Calculated properties

Task: estimate the RPBE result for an N DB with two Si back bonds and one Al back bond near the Si3N4/Al0.25Ga0.75N interfaces on the polar faces (1.2 Å into the amorphous Si3N4 from interface 1, the metal face, (0001), of Al0.25Ga0.75N against Si3N4, total charge 0, reaction: N• + H2 → N-H + H) (remark: one path at one site in one model; the released atom ends up bonded, not free; an end point may not be fully relaxed; not checked against measurements).
Answer: reverse energy barrier 0.48 eV

Q: What does PBEsol on r2SCAN geometries give for interstitial Ga in amorphous Ta36Si14N50 (largest interstitial voids as initial sites, relaxed, arithmetic mean over sites) (remark: not checked against measurements; a learned potential made the glass; the glass settled further at some sites)?
A: The dissolution energy relative to bulk Ga is 0.53 eV.

Task: estimate the r2SCAN with spin–orbit coupling result for Ni9LaSi2 (I41/amd, tetragonal) (structure optimized with r2SCAN).
Answer: ballistic-limit conductance per cross-sectional area, current crossing the (001) plane 0.510 ×10¹⁵ S/m², ballistic-limit conductance per cross-sectional area, current crossing the (100) plane 0.284 ×10¹⁵ S/m², ballistic-limit conductance per cross-sectional area, current crossing the (110) plane 0.304 ×10¹⁵ S/m², ballistic-limit conductance per cross-sectional area, current crossing the (101) plane 0.462 ×10¹⁵ S/m² and ballistic-limit conductance per cross-sectional area, current crossing the (111) plane 0.437 ×10¹⁵ S/m²

Q: What does r2SCAN+rVV10 give for the band of the antisymmetric Hf-Cl stretch of Cl bonded to Hf (one mode per cell) at the reacting site before the step O-H* + O-HfCl3* → (O)2HfCl2* + HCl (earlier: HfCl4 binds at O-H and loses Cl as HCl) on hydroxylated α-Al2O3(0001), with 15.3 bridging OH per nm² (1.4 nm² cell) (remark: not checked against measurements; less sure, as it couples to atoms that were held)?
A: The out-of-plane IR intensity per cell is 4.6 km/mol.

Q: What does CCSD(T)//ωB97X-D3(BJ) give for the gas-phase dissociative ionization e⁻ + SiPh(OMe) → Si(OMe)⁺ + Ph + 2 e⁻ (remark: not checked against measurements)?
A: The 0 K thermochemical limit for the reaction is 9.93 eV.

Q: What does PBEsol ΔSCF on r2SCAN geometries give for Ta on Mo's site in 2H-MoS2 (P63/mmc) (2H polytype, at the measured lattice, charge -1, atom: S with 2 Mo at 2.41 Å and 1 Ta at 2.44 Å, 2.4 Å from the defect) (remark: such values missed their lab check, which had only other elements)?
A: The S 2p core-level binding energy shift from the defect-free crystal is -0.60 eV.

Task: estimate the r2SCAN+rVV10 result for the reaction SiH2CH3* + H* → SiH2* + CH4(g) (elimination from an adsorbed fragment; the group's CH3 leaves with the other site's H) at the two atoms of one dimer (Si-SiH2CH3 and Si-H) on otherwise hydrogen-terminated Si(001) 2x1 surface (surface cell area 2.36 nm²) (remark: not checked against measurements).
Answer: reaction energy including product desorption, at the best site found 1.11 eV

Q: What does DFT-PBEsol give for S substituting for Si at the coherent interface of C54 TiSi2(001) with O-terminated α-quartz SiO2(0001) (one solute atom per 0.59 nm², matched at 1:1 surface cells, rotated by 0.1°, SiO2 strained by -2.9% and -3.4%, with a the shortest axis and c the longest) (remark: the same calculation in r2SCAN missed its lab check; an idealized interface, with no sites tried inside the SiO2; the conductor would break within itself first; the fracture surfaces are metastable; the bare oxygen-rich face may have a lower form)?
A: The ΔW_sep per solute atom (Rice-Wang), solute on the TiSi2 fracture surface, negative for embrittlement is -1.51 eV.

Task: estimate the DFT (r2SCAN) result for an O atom (bonded to 1 Ga and 2 Zn; to 1 Ga and 3 Zn without the defect; 2.36 Å from the defect) at an O vacancy holding one H (charge -1; as H on metal; the missing O was bonded to 1 Ga and 3 Zn; nearest metals Ga at 1.7 Å, Zn at 2.0 Å, Zn at 2.7 Å, Zn at 3.1 Å and Zn at 3.2 Å) in amorphous 1:3:6 indium-gallium-zinc oxide (remark: not checked against measurements; a learned potential made the glass; it may ionize in a larger cell; metals trap two of the electrons, and in HSE06 such forms are almost never as stable as charge +1; without the cell's charged background, about 0.2 eV higher per unit of positive charge; with the core hole its sign may differ).
Answer: O 1s BE shift (initial state only) vs. mean O BE of the defect-free film -0.49 eV and O 1s binding energy shift without final-state effects, relative to the same atom in the absence of the defect -0.33 eV

Task: estimate the r2SCAN+rVV10 result for the reaction Zr* + 4 F* + 2 SiCl4(g) → ZrF2Cl2(g) + 2 SiFCl3(g) at the added Zr atom (originally bonded to 6 F) on β-ZrF4(100) with one added ZrF4 unit (1.54 nm² cell) (remark: this method missed its lab check on which materials etch).
Answer: ΔE_overall per atom removed 1.34 eV

Task: estimate the DFT (r2SCAN) result for Ge-site Zr in zinc-blende Ge0.5Si0.5 (modeled as ordered, uncharged defect, with off-centering of the zirconium atom).
Answer: on-site IFC of Zr (softest axis) 5.7 eV/Å², on-site IFC of Zr (intermediate axis) 16.1 eV/Å² and on-site force constant of Zr along the stiffest direction 16.1 eV/Å²

Task: estimate the ωB97X-D3(BJ) result for gaseous In(NHMe) (name: (methylamido)indium).
Answer: zero-point vibrational energy (ZPVE) 1.429 eV, lowest normal-mode frequency (harmonic) 146 1/cm and ω_max (harmonic) 3587 1/cm

Q: What does r2SCAN+rVV10 give for the etch step (*Ge)3GeH + HBr(g) → (*Ge)2GeHBr + *GeH (HBr breaking the Ge-Ge back bond) on Ge(111), with one H on each top Ge atom (1.25 nm² cell) (remark: its k-points omit Γ, so the gap may be too wide)?
A: The E_HOMO − E_vac of the slab before reaction is -4.69 eV and the energy of the lowest unoccupied state of the initial slab, referenced to vacuum is -3.21 eV.

Task: estimate the DFT-PBEsol result for a P adatom on Ir(111) (remark: the same calculation in r2SCAN+rVV10 missed its lab check on barriers).
Answer: lowest hopping diffusion barrier 0.514 eV

Task: estimate the r2SCAN+rVV10 result for O-deficient orthorhombic Pca2_1 Hf0.5Zr0.5O2 with uncompensated vacancies on 3.12% of the O sites (relaxed lattice parameters and positions (zero stress), one Hf16Zr16O62 SQS, no configurational averaging).
Answer: density 8.257 g/cc and ω_eff of the polar phonons 315 1/cm

Q: What does scalar-relativistic r2SCAN give for an isolated pair of neutral He and F atoms (lowest electronic state found, spin-unrestricted)?
A: The net unpaired electron count at an internuclear distance of 1.2 Å is 1, the net unpaired electron count at an internuclear distance of 1.3 Å is 1, the net unpaired electron count at an internuclear distance of 1.4 Å is 1, the net unpaired electron count at an internuclear distance of 1.5 Å is 1, the net unpaired electron count at an internuclear distance of 1.6 Å is 1 and the net unpaired electron count at an internuclear distance of 1.8 Å is 1.

Q: What does transition-state theory with Eckart tunneling on PW6B95-D3(BJ)//ωB97X-D3(BJ) give for the gas-phase ligand exchange Ni(acac)2 + BH3 → NiH(acac) + BH2OC(CH3)(CHC(CH3)(O)) (acac: acetylacetonate) (remark: not checked against measurements; a ground state's spin is unsure)?
A: The log10 of the high-pressure-limit rate constant (cm³ molecule⁻¹ s⁻¹) at 100 °C is -17.7, the log10 of the high-pressure-limit rate constant (cm³ molecule⁻¹ s⁻¹) at 200 °C is -16.8, the log10 of the high-pressure-limit rate constant (cm³ molecule⁻¹ s⁻¹) at 300 °C is -16.2 and the log10 of the high-pressure-limit rate constant (cm³ molecule⁻¹ s⁻¹) at 400 °C is -15.8.

Task: estimate the DFT (r2SCAN) result for bismuth at the Σ5 (310)[001] symmetric tilt grain boundary in fcc gold (solute concentration at the boundary of 1 atom/0.54 nm²) (remark: this method missed its lab check).
Answer: segregation energy at the most stable site, relative to a substitutional site in bulk Au (negative = favorable segregation) -0.91 eV

Q: What does r2SCAN+rVV10 give for SiHCl3/a-SiO2 with 4.1 surface Si-CH3 groups per nm² (molecular adsorbate, areal density 0.69 nm⁻²) (remark: one small patch, and a learned potential made the glass)?
A: The shortest non-bonded adsorbate Cl to surface O distance is 3.06 angstrom, the largest change in Si–Cl bond distance upon adsorption is 0.009 angstrom and the largest change in Si–H bond distance upon adsorption is 0.001 angstrom.

Q: What does PBE0-D3(BJ)//ωB97X-D3(BJ) give for the gas-phase ion-pair formation e⁻ + Mo(PhEt)(CO)2 → Mo(CO)2⁻ + PhEt⁺ + e⁻ (PhEt: ethylbenzene) (remark: not checked against measurements)?
A: The 0 K thermochemical limit for the reaction is 10.23 eV.

Task: estimate the LAK on r2SCAN geometries result for a Ga atom (bonded to 4 O; 3.64 Å from the defect) at interstitial H (charge -1; as H on metal; nearest metals Zn at 1.7 Å, In at 1.9 Å, Ga at 3.1 Å, Ga at 3.4 Å and Zn at 3.4 Å) in low-density a-InGaZnO4 model with ρ = 5.53 g·cm⁻³ (remark: such values missed their lab check; a learned potential made the glass; usually not the lowest form at this charge).
Answer: C_Q(⁷¹Ga) 15.3 MHz

Task: estimate the PBEsol ΔSCF on r2SCAN+rVV10 geometries result for a surface Hf atom (bonded to 6 O, and to N of the adsorbate; 0.9 Å below the adsorbate-free surface's top heavy atom) beside the adsorbed product of the step O-H* + O-Hf(NEtMe)3* → (O)2Hf(NEtMe)2* + HNEtMe (earlier: Hf(NEtMe)4 binds at O-H and loses NEtMe as HNEtMe) on hydroxylated monoclinic HfO2 (001) facet with 7.6 μ-OH groups per nm² (areal coverage of 0.95 per square nanometer) (remark: its lab check passed, but had no case like this; the product may have lower forms; less sure for a transition metal in a compound).
Answer: Hf 4f7/2 core-level shift with respect to the substrate line -0.07 eV

Task: estimate the one-shot HSE06 on r2SCAN+rVV10 orbitals and geometries result for a free-standing (10-10) film of 6 cation layers cut from wurtzite (P63mc) ZnO (2×1 cell, with 2 × (O replaced by 2 F) on each face per 34 Å² cell) (remark: not checked against measurements; the k-mesh can miss a band edge).
Answer: electron affinity measured from the bulk EC to the mean of the two surface vacuum levels 6.44 eV

Task: estimate the PBEsol on HSE06 geometries result for a Ga vacancy with added 2 H (charge -1; 2.0 Å into the amorphous InGaZnO4 from the interface; nearest its centre are H at 1.0 Å, H at 1.1 Å and O at 1.6 Å) in a stack of a-Al2O3/a-InGaZnO4 stack (remark: atoms' shifts narrowly missed their lab check; one small model of the interface; includes a wider rearrangement of the stack; a lower structure may be missing).
Answer: initial-state O 1s binding energy shift due to the defect, for a single atom 2.9 Å from the defect centre -0.46 eV, initial-state Ga 2p binding energy shift due to the defect, for a single atom 3.0 Å from the defect centre 0.06 eV, initial-state Al 2p binding energy shift due to the defect, for a single atom 3.1 Å from the defect centre 0.22 eV, initial-state Ga 2p binding energy shift due to the defect, for a single atom 3.1 Å from the defect centre -0.32 eV, initial-state Zn 2p binding energy shift due to the defect, for a single atom 3.2 Å from the defect centre -0.53 eV and initial-state In 3d binding energy shift due to the defect, for a single atom 3.3 Å from the defect centre -0.35 eV

Q: What does LC-ωPBE-D3(BJ)/SMD//B3LYP-D4 give for the aqueous cleavage of the Si-Cl bond of Si(SiH3)3-Cl (a cluster model of silicon after a halogen's etch) by water (helped by HF) (3 further explicit waters, etchant at 1 mol/L, associative path) (remark: this method missed its lab check; the change with temperature is unreliable; the vibrations don't confirm a saddle)?
A: The decadic logarithm of the Eyring–Polanyi rate per bond in s⁻¹ at 80 °C with etchant at 1 mol dm⁻³ is 5.8.

Task: estimate the ωB97M-V//ωB97X-D3(BJ) result for the gas-phase dissociative ionization e⁻ + CH2NH2 → CH2=NH⁺ + H + 2 e⁻ (parent molecule: aminomethyl radical) (remark: not checked against measurements).
Answer: 0 K thermochemical limit for the reaction 11.43 eV

Q: What does transition-state theory with Eckart tunneling on ωB97M-V//ωB97X-D3(BJ) give for the gas-phase ligand exchange Ti(CH3)Cl3 + BH3 → TiHCl3 + BH2CH3 (remark: not checked against measurements; part of the path wasn't followed, so the barrier may be higher; overstated, as the saddle lies below the reactants; the pair may be trapped as a complex)?
A: The log10 of the high-pressure-limit rate constant (cm³ molecule⁻¹ s⁻¹) at 100 °C is -13.8, the log10 of the high-pressure-limit rate constant (cm³ molecule⁻¹ s⁻¹) at 200 °C is -13.5, the log10 of the high-pressure-limit rate constant (cm³ molecule⁻¹ s⁻¹) at 300 °C is -13.3 and the log10 of the high-pressure-limit rate constant (cm³ molecule⁻¹ s⁻¹) at 400 °C is -13.1.

Q: What does B2GP-PLYP-D3(BJ)//ωB97X-D3(BJ) give for cleavage of the WH–F bond in gas-phase WHF (remark: not checked against measurements)?
A: The 0 K bond dissociation energy is 5.69 eV.

Task: estimate the binary-encounter-Bethe (BEB) theory on Hartree-Fock orbitals with an ωB97M-V threshold result for gaseous Ni(PF3) (name: (trifluorophosphine)nickel) (remark: not checked against measurements; its ionization threshold is unsure; Hartree-Fock's electronic state may differ from DFT's).
Answer: total electron-impact ionization cross section Q_ion(8 eV) 0.0217 Å², total electron-impact ionization cross section Q_ion(10 eV) 0.170 Å², total electron-impact ionization cross section Q_ion(12 eV) 0.522 Å², total electron-impact ionization cross section Q_ion(15 eV) 1.09 Å², total electron-impact ionization cross section Q_ion(20 eV) 2.12 Å² and total electron-impact ionization cross section Q_ion(30 eV) 4.54 Å²

Task: estimate the PBE0-D3(BJ)//ωB97X-D3(BJ) result for the gas-phase dissociation α-terpinene → C7H9 (SMILES CC1=CC=[C]CC1) + iPr (parent molecule: 1-isopropyl-4-methyl-1,3-cyclohexadiene) (remark: not checked against measurements).
Answer: 0 K bond dissociation energy 4.08 eV

Q: What does DFT (r2SCAN) give for AuAl2 (Fm-3m) (fluorite-type structure, in tension along [110], other stresses relaxed)?
A: The E_strain at tensile strain ε = 1% is 0.7 meV/atom, the E_strain at tensile strain ε = 2.5% is 4.6 meV/atom, the E_strain at tensile strain ε = 5% is 19.3 meV/atom, the E_strain at tensile strain ε = 7.5% is 43.7 meV/atom, the E_strain at tensile strain ε = 10% is 76.9 meV/atom and the E_strain at tensile strain ε = 12.5% is 116.1 meV/atom.

Task: estimate the rev-vdW-DF2 with HSE06 band edges result for N-site S in β-Si3N4 (2c Wyckoff site, 3 Si neighbors at an average of 1.73 Å, chemical potentials referenced to the elemental phases (Δμi = 0)) (remark: not converged with the cell's size; not checked against measurements).
Answer: formation energy (EF = Eg/2) 4.23 eV and defect charge state q (EF at midgap) 1 e